Computed values

We ran DFT (r2SCAN) on P diffusion along the [1-100] symmetric tilt boundary with a (11-24) boundary plane in hcp Ru (remark: this method missed its lab check) and found that its activation energy including any defect formation (along [1-100]) is 2.51 eV, its activation energy including any defect formation (along [22-4-3]) is 2.26 eV, its activation energy in the easiest direction minus the bulk's is -1.36 eV and its activation energy in the easiest direction minus the bulk's, plus the segregation energy is -3.57 eV.
We ran DFT (PBEsol) on C diffusion in bulk fcc Cu (remark: the same calculation in r2SCAN missed its lab check) and found that its activation energy including any defect formation is 1.20 eV.